According to PBEsol ΔSCF on r2SCAN+rVV10 geometries, a surface Si atom (bonded to F and 2 Si, and to C of the adsorbate; 1.4 Å below the adsorbate-free surface's top heavy atom; one of 2 alike) beside reacted CF2 (inserted into a surface Si-Si bond) on fluorine-passivated Si(100)-2×1 surface with a single F on every dimer atom (areal coverage of 0.85 per square nanometer) (remark: other products may be lower) has a Si 2p3/2 core ionization energy (relative to the vacuum level of the surface with no adsorbate, calibrated using one experimental peak) of 106.80 eV and a Si 2p3/2 CLS relative to the substrate component of 1.17 eV.
At the PBEsol ΔSCF on r2SCAN+rVV10 geometries level, a surface Si atom (bonded to 2 Si and 4 Ti, and to C of the adsorbate; 0.2 Å above the adsorbate-free surface's top heavy atom) beside intact adsorbed CH3 on bare, unpassivated (001) surface of the C54 polymorph of TiSi2 (areal coverage of 0.64 per square nanometer) (remark: its lab check passed, but had no case like this; the thin slab distorts; the surface is metastable, as it has a lower form) shows a Si 2p3/2 core-level binding energy relative to E_F (calibrated against one experimental peak) of 99.56 eV and a Si 2p3/2 CLS relative to the substrate component of 0.40 eV.